DFT (PBE) gives a freestanding sheet of W2NbS6 (uniaxial ε = -1.2% along the shortest lattice translation) a density of states within about 0.2 eV of the Fermi energy of 0.353 states/eV per atom, an E_strain of 1.878 meV/atom and a 2D uniaxial stress σ (positive in tension) of -1.590 N/m.

DFT (PBEsol) predicts that TiZrMg2O6 (space group I4mm) has a mean atomic volume of 13 A^3/atom.

PET-OMat-S (machine-learned potential) predicts that YSc2N3 (space group P-3m1) has a wavenumber of the lowest-lying optical phonon at the Brillouin zone centre (negative if imaginary) of 143.5 cm^-1.

DFT (r2SCAN) predicts that GaAl2ScO6 (space group R3) (applied [1-100]–[0001] shear of +1.12%) has a me* of 0.49 mₑ.

DFT (PBEsol) gives Mg3PAs (space group Pmm2) ((001) in-plane biaxial strain of +1%) (remark: without LO-TO splitting) a maximum zone-center phonon frequency (no LO-TO splitting) of 362 cm^-1.

DFT (PBE) gives Sn4SSeTe2 (space group Pm) (remark: doubtful: it includes the strain energy of another functional's geometry) a heat of formation of -0.3 eV/atom.

PBE+rVV10L predicts that ordered CdTe0.5Se0.5 (space group P4mm) has a mean atomic volume of 28 A^3/atom.

revPBE predicts that TaZnSrO4 (space group I4mm) has a density of states within about 0.2 eV of the Fermi energy of 0.324 states/eV per atom.